Computed values

According to GGA-PBEsol, chalcopyrite ZnGeP2 has a lowest optical phonon at the zone centre (negative if imaginary) of 93.15 cm⁻¹. According to HSE, HgCdCaF6 [Imm2] (remark: doubtful) has a hole mass (harmonic mean over directions) of 3.128 m_e. At the HSE level, SnCuNa2Cl6 [R3] shows a volume of 24.3 Å³ per atom. According to GGA-PBEsol, GdSrO4 [Cm] has a formation energy of -2.40 eV per atom. According to r²SCAN, Co2Si [Fm-3m] has a density of states within about 0.2 eV of the Fermi level of 1.248 states/eV per atom, a mean Fermi velocity of 3.174 10⁵ m/s, a spin polarisation near the Fermi level of -55.15 % and a largest spin moment on one atom of 0.424 μB. At the r2SCAN+rVV10 level, CuMnSe2 [P-4m2] shows an elastic constant C12 of 19.88 GPa, an elastic constant C13 of 19.79 GPa, an elastic constant C33 of 32.11 GPa, an elastic constant C44 of 9.65 GPa, a largest spin moment on one atom of 3.993 μB and a Poisson's ratio (Hill average) of 0.290. According to HSE, orthorhombic Zr3N4 has a calculated smallest direct gap of 2.027 eV. As measured, Zr3N4 (cubic Th3P4 type, I-43d) has a band gap of 1.6 eV (direct; spectroscopy combined with theory, soft X-ray spectroscopy). According to GGA-PBEsol, KNaTeBr2Cl4 [C2] has a transverse speed of sound in a polycrystal of 1.124 km/s and an elastic Debye temperature of 117.8 K. According to r²SCAN, NaZnSb [F-43m] has a hole mass (harmonic mean over directions) of 0.093 m_e. At the HSE level, Mn2CaP2 [I4/mmm] shows a calculated band gap of 0.00 eV. At the PET-OMat-S (machine-learned potential) level, ZnAuMg6 [I4/mmm] shows a volume of 20.4 Å³ per atom. At the r2SCAN+D3(BJ)-ATM level, BaSnTeO6 [P-6c2] shows a static dielectric constant of 8.6.